First-principles data

[HSE06] RbCu3Se2 (R-3m): calculated least direct gap = 1.39 eV
[HSE06] CsAlBi4 (Pnma) (remark: without spin-orbit coupling): calculated band gap = 0.4 eV
[r2SCAN] NiO2 (Fd-3m), (311) surface, no spin: ionization energy = 6.7 eV
[the Boltzmann equation for a metal (r2SCAN, scaled by Ziman's formula, with PBEsol's spin-orbit correction)] ScHfB4 (P6/mmm), spin-orbit: if heavy: phonon-limited resistivity at 77 K by Ziman's formula in r2SCAN, with any correction for spin-orbit coupling = 0.48 μΩ cm
[r2SCAN+D4] ordered GaGe0.75Si0.25Se (R-3m): density = 4.87 g/cm³, energy above competing phases = 6 meV/atom
[HSE06] α-germanium telluride (R3m): complexity factor of the holes in HSE06 = 9.3, hole mass in HSE06, in the lightest direction = 0.20 mₑ, hole mass in HSE06, in the heaviest direction = 0.32 mₑ, least vertical distance from the holes' band to the next, near its edge, in HSE06 = 1.52 eV, assured complexity factor of the holes in HSE06 = 9.3, assured density-of-states mass of the holes in HSE06 = 0.99 mₑ
[r2SCAN] BaSrSiO3(CN2) (R3c): density = 3.64 g/cm³, energy above competing phases = 14 meV/atom, cohesive energy = 6.03 eV/atom
[linear response in r2SCAN] titanium hydride (R-3m), spin-orbit: if heavy: electron-phonon coupling λ = 0.45
[r2SCAN+rVV10] MgGa2SnAs4 (110) surface (I-42m): surface energy = 0.8 J/m2
[r2SCAN] titanium trialuminide (I4/mmm): product of λ and the phonons' mean square energy in r2SCAN, with any correction for spin-orbit coupling = 158 meV², logarithmic mean energy of the phonons that couple = 30.5 meV
[r2SCAN+rVV10] ordered Cd0.75Zn0.25Ge0.5Si0.5As2 (P-4): shear modulus = 35 GPa, Young's modulus = 90 GPa
[r2SCAN] Y5Si2Sb2 (Cmce): ratio of the second-greatest to the greatest of the three principal plasma energies = 0.92, share of sunlight that a flat surface absorbs = 57 %, transmittance of daylight through a film 10 nm thick = 32 %, plasmonic quality −ε1/ε2 at 532 nm = 0.00, reflectance at 532 nm = 42 %, contrast of the reflectance between polarisations at 532 nm = 5 points